DFT results

1. Mg3Ga2Al [Ibam], (010) surface, 21.3 Å film: r2SCAN+SOC (remark: doubtful) work function Φ 3.56 eV
2. intermetallic TaCoAl₂(110) [No. 123], 10.0 Å thick layer: LDA work function Φ 4.44 eV
3. titanium niobium silicide (Ti₂NbSi₆) [No. 21], (001) surface, 6.6 Å thick layer: r²SCAN work function Φ 3.87 eV
4. La2H5 [I41/amd], (110) surface, 5.8 Å film: LDA work function Φ 2.46 eV
5. intermetallic Ti₆Co₇(101̄1) [No. 166], 4.0 Å thick layer: GGA-PBEsol work function Φ 3.90 eV
6. hafnium titanium bismuth antimonide (Hf₂Ti₂BiSb) [No. 107], (100) surface, 4.0 Å thick layer: HSE work function Φ 3.62 eV
7. lead cadmium sulfide (Pb₅CdS₆) [No. 12], (010) surface, 6.2 Å thick layer: r²SCAN (remark: doubtful) work function Φ 4.32 eV
8. Mg4ZrAg5 [P4/mmm], (110) surface, 9.0 Å film: mBEEF work function Φ 4.06 eV
9. intermetallic La₄AgAl(110) [No. 123], 5.4 Å thick layer: r2SCAN+rVV10 work function Φ 3.18 eV
10. TaW2S4Se2, sheet: HSE (remark: doubtful) work function Φ 5.51 eV
11. vanadium carbide (V₃C) [No. 59], (100) surface, 10.4 Å thick layer: GGA-PBEsol work function Φ 4.71 eV
12. intermetallic Sc₂Zn(100) [No. 139], 6.5 Å thick layer: HSE work function Φ 3.32 eV